{"formula": "EtI adsorbed on bare β-Mo2N(001)", "case": "molecularly adsorbed at 0.69 per nm²", "xc": "rev-vdW-DF2", "remark": "the same calculation in r2SCAN+rVV10 missed its lab check; the surface is metastable, as it has a lower form; at best metastable, as a reacted form is lower in r2SCAN+rVV10", "adsorption energy, negative when adsorption is favourable [eV]": -1.17}
{"formula": "otherwise H-terminated Si(110)", "case": "reaction GeCl4(g) → GeCl3* + Cl* (dissociative adsorption) at two bonded surface atoms (bare Si and bare Si), 1.25 nm² surface cell", "xc": "transition-state theory on r²SCAN+rVV10", "remark": "this method missed its lab check on barriers", "log rate (base 10, s⁻¹ per free site) with the gas at 1 Torr as the initial state, at 400 °C": 3.0, "log rate (base 10, s⁻¹ per free site) with the gas at 1 Torr as the initial state, at 600 °C": 2.8, "log rate (base 10, s⁻¹ per free site) with the gas at 1 Torr as the initial state, at 800 °C": 2.6, "log rate (base 10, s⁻¹ per free site) with the gas at 1 Torr as the initial state, at 1000 °C": 2.6, "log10 of the rate coefficient in s⁻¹ for crossing the barrier out of the adsorbed state at 400 °C": 11.5, "log10 of the rate coefficient in s⁻¹ for crossing the barrier out of the adsorbed state at 600 °C": 11.7}
{"formula": "HfO₂ + 6.25 at.% Al (cation basis), orthorhombic Pbca, antipolar, with 1.56% of O sites empty to balance the dopant charge", "case": "coherent with the (111) plane of the polar phase at +1% biaxial strain, in its own most stable orientation, one SQS supercell (Hf₃₀Al₂O₆₃)", "xc": "HSE06 on r²SCAN+rVV10 geometries", "remark": "not checked against measurements", "HOMO energy relative to the polar Pca2_1 film, anion-aligned [eV]": 0.06, "conduction band edge relative to that of the polar Pca21 film, with levels aligned at the anions [eV]": 0.20}
{"formula": "Cl substituting for Al at the Σ5 (310)[001] symmetric tilt grain boundary in θ-CuAl2", "case": "substituting on the most open Al site, one solute atom per 0.91 nm²", "xc": "r²SCAN", "remark": "not checked against measurements", "E_seg relative to a substitutional site in bulk CuAl₂ (negative if bound) [eV]": -1.30}
{"formula": "4H-SiC(0001) surface with each topmost Si atom capped by one H atom", "case": "surface Si atom (bonded to 3 C, and to Hf of the adsorbate; 0.1 Å above the adsorbate-free surface's top heavy atom) beside the adsorbed product of the step Si-H* + HfCl4 → Si-HfCl3* + HCl, adsorbed at a surface density of 1.02 × 10¹⁴ per cm²", "xc": "HSE06 ΔSCF on r²SCAN+rVV10 geometries", "remark": "its lab check passed, but had no case like this; the product may have lower forms", "Si 2p3/2 binding energy (referenced to the vacuum level of the adsorbate-free surface, calibrated to one measured line) [eV]": 104.93, "ΔBE(Si 2p3/2) vs. the substrate peak [eV]": -0.71}
{"formula": "gaseous IrI3⁻", "case": "doublet, anion of: iridium triiodide", "xc": "ωB97X-D3(BJ)", "remark": "a ground state's spin is unsure", "harm. freq. (mode 1/6, ascending) [cm^-1]": 27, "harm. freq. (mode 2/6, ascending) [cm^-1]": 52, "harm. freq. (mode 3/6, ascending) [cm^-1]": 66, "harm. freq. (mode 4/6, ascending) [cm^-1]": 166, "harm. freq. (mode 5/6, ascending) [cm^-1]": 221, "harm. freq. (mode 6/6, ascending) [cm^-1]": 231}
{"formula": "wurtzite GaN", "case": "chromium replacing gallium (Cr_{Ga}), charge +1, spin 1, about C3v symmetry, nucleus: N with 4 Ga at 1.94 to 1.95 Å, 3.75 Å from the atom with the most spin, mean of 6 alike", "xc": "r²SCAN on HSE06 geometries", "CQ(¹⁴N) [MHz]": -0.10, "atomic spin population (Voronoi partitioning) [electrons]": 0.002}
{"formula": "tetragonal GeO₂", "case": "indium replacing germanium (In_{Ge}), defects of charge -1 at 1×10²⁰ cm⁻³, no scattering by free electrons or holes, mean over crystal directions", "xc": "HSE06 (partly with r²SCAN force constants) + T-matrix and Boltzmann transport", "remark": "the same calculation in r2SCAN missed its lab check on dopants that give free carriers; the defect's scattering is probably a little low", "κ_lat(200 K) [W/mK]": 65.8, "κ_lat(400 K) [W/mK]": 30.6, "κ_lat(600 K) [W/mK]": 20.2}
{"formula": "amorphous In-Ga oxide (In:Ga = 3:1)", "case": "O atom (neighbours Ga at 1.88 Å (which has 4 O), Ga at 1.91 Å (4 O), In at 2.19 Å (5 O), In at 2.55 Å (6 O); 2.25 Å from the defect) at an O vacancy (charge +2; the missing O was bonded to 4 In and 1 Ga; nearest metals Ga at 2.2 Å, In at 2.2 Å, In at 2.4 Å, In at 2.5 Å and In at 2.6 Å)", "xc": "LAK ΔSCF on r²SCAN geometries", "remark": "not checked against measurements; a learned potential made the glass; includes a lasting rearrangement of the glass; without the cell's charged background, about 0.2 eV higher per unit of positive charge", "O 1s XPS binding energy shift vs. the mean over O atoms in the defect-free film [eV]": 1.13}
{"formula": "gas-phase reaction BMe2(OAc) → BMe2 + OAc", "xc": "ωB97M-V//PBE0-D3(BJ)", "remark": "not checked against measurements", "BDE at 298 K [kJ/mol]": 570.1, "Gibbs energy change on reaction at 298 K and 1 bar [kJ/mol]": 508, "Gibbs energy change on reaction at 500 K and 1 bar [kJ/mol]": 465, "Gibbs energy change on reaction at 700 K and 1 bar [kJ/mol]": 424}
{"formula": "anatase TiO2 with 1 Sc for Ti and 1 interstitial H in 8 formula units", "case": "lowest arrangement found, stress-free, space group Cm, the ideal anatase cell's axes a ≤ b", "xc": "PBEsol", "remark": "not checked against measurements; includes local shifts around the defects", "average polar displacement of Ti along a [Å]": 0.026, "average b-axis polar displacement of titanium atoms [Å]": 0.000, "c component of the average Ti polar displacement [Å]": 0.010, "ionic contribution to the polarization based on formal charges [μC/cm²]": 2.3}
{"formula": "hcp Ru(0001) / ~5 Å melt-quenched TaN / hcp Ru(0001) junction", "case": "energetically most favorable of 3 small supercell samples, bottom-to-top layer order, in-plane alignment with close-packed rows parallel", "xc": "r²SCAN", "remark": "a learned potential made the glass", "q_Bader(N), interlayer average [e]": -1.60, "q_Bader(Ta), interlayer average [e]": 1.89}